Computed values

Within rev-vdW-DF2//r2SCAN+rVV10, the reaction GaMe3 → GaMe2* + Me* (dissociative adsorption) on clean (110) surface of Mo (1.12 nm² slab cell) (remark: not checked against measurements) is found to have a pre-reaction adsorption energy, negative when bound of -1.65 eV and a reaction energy ΔE, separated reactants → product of -2.52 eV.

Within r2SCAN+rVV10, the reaction PH3(g) → PH2* + H* (dissociative adsorption) at the two atoms of one dimer (bare Si and bare Si) on bromine-passivated (2×1) reconstruction of the silicon (001) surface, outside the reaction site (2.36 nm² slab cell) (remark: not checked against measurements) is found to have a pre-reaction adsorption energy, negative when bound of -1.47 eV and a reaction energy ΔE, separated reactants → product of -2.49 eV.

Within HSE06-D3(BJ)//r2SCAN+rVV10, the reaction Si2H6(g) + H* → Si2H5* + H2(g) (exchange with a surface group; the molecule's Si atom gives one of its own H atoms to the leaving group, and takes the surface's) at a surface Ge atom next to Si on H/Si(001)-(2×1) (2.36 nm² slab cell) (remark: not checked against measurements) is found to have a pre-reaction adsorption energy, negative when bound of -0.53 eV, a ΔE_rxn from the separated reactants to the separated products of -0.61 eV, a pre-desorption reaction energy, from separated reactants to adsorbed products of -0.69 eV and a desorption energy of the gaseous product of 0.07 eV.

Within RPBE//r2SCAN+rVV10, the reaction N-H* + MoF6 → N-MoF5* + HF (first ligand exchange) on β-Si3N4 (0001) surface with NH2 and NH densities of 6.0 and 6.0 nm⁻², respectively (1.50 nm² slab cell) (remark: not checked against measurements) is found to have a pre-reaction adsorption energy, negative when bound of 0.15 eV.

Within rev-vdW-DF2//r2SCAN+rVV10, the etch step *HfF5 + HCl(g) → *HfF5-Cl + H (on 1 F) (HCl splitting its H-Cl bond) on F-covered monoclinic HfO2(-111), 18.3 F atoms/nm² (lateral cell area of 1.31 nm²) (remark: not checked against measurements; the surface is metastable, as it has a lower form) is found to have a binding energy of the reactant on the surface before reaction (negative if bound) of -0.25 eV.

The etch step (*O)2SiF2 + HF(g) → (*O)SiF3 + *OH (HF breaking the Si-O back bond; once the site has reacted with 1 HF) on α-cristobalite SiO2(101) with 4.9 F per nm² (1.63 nm² cell) was studied in HSE06-D3(BJ)//r2SCAN+rVV10 (remark: not checked against measurements), where its initial-state adsorption energy Ead (negative for binding) equals -0.17 eV, its ΔE (separated reactants → product) equals -0.12 eV and its reaction energy E_rxn of product formation at the best site located, referenced to infinitely separated reactants equals -0.41 eV.

The reaction MoCl5 → MoCl4* + Cl* (dissociative adsorption) on bare Ti(0001) (1.19 nm² cell) was studied in RPBE//r2SCAN+rVV10 (remark: not checked against measurements; its electronic state is in doubt; r2SCAN+rVV10's magnetism here may be an artefact), where its pre-reaction adsorption energy, negative when bound equals -6.52 eV and its reaction energy ΔE, separated reactants → product equals -8.12 eV.

The reaction H2(g) → H* + H* (dissociative adsorption; H goes to the Al rest atom and H to the Al adatom) at an adatom and the nearest rest atom (bare Al and bare Al) on clean AlN(0001)-(2×2) surface with Al adatoms (periodic cell with a 1.00 nm² cross section) was studied in rev-vdW-DF2//r2SCAN+rVV10 (remark: not checked against measurements), where its reactant Ead (negative for exothermic adsorption) equals -0.22 eV and its product energy relative to the isolated reactants equals -1.39 eV.

The reaction H2O(g) + H* → OH* + H2(g) (exchange with a surface group; the molecule's H atom bonds to the surface group's H atom, and the rest of the molecule stays on the surface) at a surface Ga atom on otherwise clean GaN(11-20) (periodic cell with a 1.14 nm² cross section) was studied in rev-vdW-DF2//r2SCAN+rVV10 (remark: not checked against measurements), where its reactant Ead (negative for exothermic adsorption) equals -1.61 eV, its ΔE_rxn (separated reactants → separated products) equals -0.57 eV, its pre-desorption reaction energy E_rxn (vs. separated reactants) equals -0.66 eV and its desorption energy of the gas-phase product equals 0.09 eV.

Within RPBE//r2SCAN+rVV10, the etch step NF3(g) → F (on 1 Ge) + NF2 (on 1 Ge) (NF3 breaking its N-F bond) on dimer-reconstructed clean (100) surface of germanium, p(2×2) with buckled dimers (lateral cell area of 1.28 nm²) (remark: not checked against measurements) is found to have a binding energy of the reactant on the surface before reaction (negative if bound) of 0.18 eV and a ΔE_rxn (separated reactants → product) of -2.49 eV.

The reaction SiH3Cl(g) → SiH3* + Cl* (dissociative adsorption; SiH3 goes to the C atom and Cl to the Si atom) at an atom of a step's edge and the lower terrace's nearest (bare C and bare Si) on otherwise H-covered 4H-SiC(0001) with bilayer steps (2.62 nm² cell) was studied in RPBE//r2SCAN+rVV10 (remark: not checked against measurements), where its pre-reaction adsorption energy, negative when bound equals 0.15 eV and its reaction energy ΔE, separated reactants → product equals -1.85 eV.

The reaction GeH4(g) → GeH3* + H* (dissociative adsorption) at the two atoms of one dimer (bare Si and bare Si) on clean Si(001)-2x1, one subsurface Sn just under the site (2.36 nm² slab cell) was studied in RPBE//r2SCAN+rVV10 (remark: not checked against measurements), where its pre-reaction adsorption energy, negative when bound equals -0.02 eV and its reaction energy ΔE, separated reactants → product equals -1.77 eV.